Compound & Space group & Method & Result & measured \\
\hline
Al4PAs2Sb & R3m & PBEsol & formation energy per atom -0.4 eV/atom & - \\
NbRh$_{2}$Al & Fm$\bar{3}$m & LDA & computed bandgap 0.0 eV & - \\
barium disilicide (BaSi$_{2}$) & I4$_{1}$/amd & r2SCAN & computed bandgap 0.0 eV & BaSi2 (Pnma): band gap = 1.3 eV \\
BeCdSn$_{2}$P$_{4}$ & I$\bar{4}$ & GLLB-SC & computed smallest valence-to-conduction band gap at the same k-point 1.633 eV & - \\